Computed values

- the transition state of the gas-phase silylation Co(Me-amd)2 + SiH4 → Co(Me-amd)(SiH3) + HMe-amd, quartet path; HMe-amd: N,N'-dimethylacetamidine, Me-amd: N,N'-dimethylacetamidinate: ωB97X-D3(BJ) breaking Co–N bond length 1.98 angstrom, Mayer bond order of the breaking Co–N bond 0.68, breaking H–Si bond length 1.79 angstrom, Mayer bond order of the breaking H–Si bond 0.48, length of the developing cobalt–silicon bond 2.55 angstrom, Mayer bond order between the bond-forming Co and Si atoms 0.48
- fluorinated (-111) surface of monoclinic HfO2 with 18.3 F atoms per nm², reaction Hf* + 4 F* + HCOOH(g) → Hf vacancy + HfF3(HCOO)(g) + HF(g) at a top Hf atom (originally bonded to 6 F; already out on the surface, 6.3 Å from its lattice site), with surface reconstruction, 1.31 nm² surface cell: HSE06-D3(BJ)//r2SCAN+rVV10 (remark: r2SCAN+rVV10 missed its lab check on which materials etch; the surface has many rebuilt forms, and lower ones may exist; the surface is metastable, as it has a lower form) overall reaction energy per atom removed 2.66 eV